Computed values

A vacancy of O next to a vacancy of O in wurtzite ZnO (space group P63mc) (net spin 1 μB at charge +3 and 0 μB at charge +2) was studied in HISS + one-dimensional multiphonon theory with HSE06 coupling (remark: one charge is never the lowest (negative U); the pair isn't bound at some charges; the repulsion is overstated; depends on where the coupling is taken; such values missed their lab check badly, and real capture can be far faster), where its σ_p (direct multiphonon, 300 K, q = +2) equals 1.2e-21 cm².

Within HISS + one-dimensional multiphonon theory with HSE06 coupling, a vacancy of In next to a vacancy of O in InGaZnO4 (space group P2/m) (with its cations ordered, on the In site with 6 O neighbours at a mean 2.19 Å and the O site with 3 In + 1 Zn neighbours at a mean 2.12 Å, net spin 1 μB at charge 0 and 0 μB at charge -1) (remark: from an extrapolated curve; near or past the s-wave limit, so it only shows fast capture; such values missed their lab check badly, and real capture can be far faster) is found to have a σ_p (direct multiphonon, 300 K, q = -1) of 4.7e-14 cm².